DFT results

Crystal & System & Method & Remark & Result \\
\hline
bare W(110) & reaction CH3O3S* + H2 → MeSO3H + H* at a full inhibitor layer of methanesulfonic acid (bound by MeSO3H → CH3SO3* + ½ H2; 6.1 per nm²), 1.48 nm² cell & rev-vdW-DF2//r2SCAN+rVV10 & r2SCAN+rVV10 missed its lab check on layers' densities and losses & energy change of reaction from isolated reactants to adsorbed products 0.62 eV; reaction energy from the separated reactants to the separated products 1.09 eV; byproduct desorption energy, E$_{des}$ 0.47 eV \\
sapphire (Al$_{2}$O$_{3}$) & Ru$_{\mathrm{Al}}$ center & r2SCAN with HSE06 band edges & less sure for a partly filled d or f shell; the host's gap may be too narrow & (+/2+) defect level above the top of the valence band 1.82 eV; (+/2+) defect level below the bottom of the conduction band 6.29 eV; (0/+) defect level above the top of the valence band 2.99 eV; (0/+) defect level below the bottom of the conduction band 5.12 eV; (-/0) defect level above the top of the valence band 4.54 eV; (-/0) defect level below the bottom of the conduction band 3.57 eV \\
wurtzite Al0.75Sc0.25N with Be on 2.08% of the cation sites and O on 2.08% of the anion sites & stress-free, one quasi-random Al35Sc12BeN47O cell & LDA & the same calculation in r2SCAN+rVV10 missed its lab check & ε$_{∞}$,⊥ 5.10; high-frequency dielectric constant parallel to the c axis 5.38 \\
one Cd interstitial in carbon-doped oxide (SiCOH) with one in four bridges being CH$_{2}$ & E$_{F}$ = E$_{g}$/2 above the VBM & r2SCAN+rVV10 on r2SCAN geometries & not checked against measurements; the glass is a bond-switching model; no lower charge was tried & energetically favored charge state 0.00 e \\
clean NiAl(110) & S atom (bonded to 2 O, and to Ni of the surface) of intact adsorbed SO2, adsorbate coverage of 1.08 per nm² & PBEsol ΔSCF on r2SCAN+rVV10 geometries & not checked against measurements & ΔE$_{B}$(S 2p3/2) relative to S bound to 2 O in SO$_{2}$(g), with the adsorbate-free work function φ added to the Fermi-referenced E$_{B}$ -5.22 eV \\
O-precovered Ir(111) (9.7 O per nm²) with adsorbed CH$_{3}$C(O)O & supercell area of 1.03 nm² & rev-vdW-DF2 & this method missed its lab check on clean surfaces; the layer rearranges into a higher form than its reference, and a lower one may exist; the search may have missed a lower arrangement of the layer & formation energy relative to CH$_{4}$(g), H$_{2}$O(g) and H$_{2}$(g) 2.12 eV; adsorption energy penalty vs. the clean surface (positive = weaker binding) 0.75 eV \\
transition state in the aqueous cleavage of the Si-Ge bond of SiH2(GeH3)-GeH3 (a cluster model of SiGe) by HF with H3O⁺ & 3 further explicit waters, etchant at 1 mol/L, its parts already together, direct path with no adduct; at this point: Si-F forms, Si-Ge breaks and 3 H transfers & B3LYP-D4/C-PCM & - & d(Si–Ge) for the bond to the leaving group 2.862 Å; absolute value of the imaginary frequency 64 cm^-1; Si···F distance for the bond being formed 1.741 Å; angle between the forming bond and the leaving-group bond 170 degrees \\
HfF4(100) & reaction Hf(HCOO)4* → Hf vacancy + Hf(HCOO)4(g) at a top Hf atom (originally bonded to 6 F), 1.52 nm² cell & RPBE//r2SCAN+rVV10 & not checked against measurements; a state may be metastable & desorption energy of the etching product 0.11 eV \\
a-InGaZnO (In:Ga:Zn = 2:2:1) & O atom (bonded to 2 In and 1 Zn; 3.73 Å from the defect) at interstitial H (charge -1; as a hydroxyl; nearest metals Ga at 2.3 Å, Ga at 2.8 Å, In at 2.9 Å, Zn at 2.9 Å and In at 3.3 Å) & r²SCAN & such values missed their lab check; a learned potential made the glass; metals trap two of the electrons, and in HSE06 such forms are almost never as stable as charge +1; includes a lasting rearrangement of the glass & C_Q (e²qQ/h) of ¹⁷O 5.25 MHz; quadrupolar asymmetry 0.45 \\
Si at the (10-13)[1-210] symmetric tilt grain boundary in hcp Ru & one solute atom per 0.67 nm² & RPBE & the same calculation in r2SCAN missed its lab check & minimum segregation energy over all sites, relative to a substitutional site in bulk Ru (negative if bound) -0.66 eV \\
Nb dopant on the Ti sublattice at the (100)-plane 180° domain wall in tetragonal BaTiO$_{3}$ & biaxially clamped to SrTiO$_{3}$ along a and b, defect charge state +1, located at (0.5, 0.5, 0.5) of the paraelectric parent cell, periodic wall area 65 Å² per defect, wall moved without bending & r2SCAN on r2SCAN+rVV10 geometries & not checked against measurements & clean-wall barrier for an equal wall area 0.312 eV \\
a free-standing (-101) film of 8 cation layers cut from monoclinic (P21/c) Hf0.5Zr0.5O2 & Hf and Zr in alternate planes, with 3 × (O replaced by NH) on each face per 35 Å² cell & PBEsol on r2SCAN+rVV10 geometries & not checked against measurements & E$_{surf}$ (mean of both faces, relative to the crystal and free NH3 and H2O at 0 K) 2.63 J m-2; energy with respect to the bulk monoclinic (P21/c) phase and isolated NH$_{3}$ and H$_{2}$O molecules at 0 K 720.4 meV per cation; energy of reaction of the bare film with NH$_{3}$ to release H$_{2}$O, per O replaced by NH (exothermic if negative) 0.898 eV \\
Ga DB backed by three N atoms near the interface of Si$_{3}$N$_{4}$ with the polar faces of Al$_{0.25}$Ga$_{0.75}$N & 0.6 Å into the Al0.25Ga0.75N from interface 1, the metal face, (0001), of Al0.25Ga0.75N against Si3N4, total charge 0, reaction: Ga• + H2 → Ga-H + H & r2SCAN+rVV10 & one path at one site in one model; the released atom ends up bonded, not free; an end point may not be fully relaxed; the path dips below its start; not checked against measurements & E$_{IS}$ − E(DB⁰) − E(H$_{2}$, gas) 0.60 eV \\
glassy InGaZnO$_{4}$ & O atom (neighbours Zn at 1.96 Å (which has 4 O), In at 2.18 Å (4 O), In at 2.19 Å (3 O), In at 2.22 Å (5 O); 3.36 Å from the defect) at an O vacancy holding one H (charge 0; as H on metal; the missing O was bonded to 2 In and 1 Zn; nearest metals In at 1.9 Å, In at 2.2 Å, Zn at 2.4 Å, Ga at 3.4 Å and Ga at 3.6 Å) & HSE06 on r2SCAN geometries & not checked against measurements; a learned potential made the glass; it may ionize in a larger cell; this form is never the stable one in HSE06 & isotropic component of the ¹⁷O hyperfine tensor -103 MHz; principal ¹⁷O hyperfine coupling constant of smallest magnitude -91.0 MHz; intermediate-magnitude ¹⁷O A-tensor principal component -91.0 MHz; largest-magnitude principal value of the ¹⁷O hyperfine tensor -128 MHz \\
gas-phase reaction TaI5 + H2 → TaHI4 + HI & - & transition-state theory on r2SCAN-D4//PBE0-D3(BJ) & not checked against measurements; the saddle lies below the separated products & log10 of the rate per molecule in s⁻¹ at a co-reactant partial pressure of 100 Pa and 200 °C -5.5; log10 of the rate per molecule in s⁻¹ at a co-reactant partial pressure of 100 Pa and 300 °C -3.9; log10 of the rate per molecule in s⁻¹ at a co-reactant partial pressure of 100 Pa and 400 °C -2.8 \\
gas-phase DEA reaction OsO$_{3}$ + e⁻ → OsO$_{2}$ + O⁻ & - & r2SCAN-D4//ωB97X-D3(BJ) & not checked against measurements & thermochemical reaction threshold ΔE(0 K) 4.89 eV \\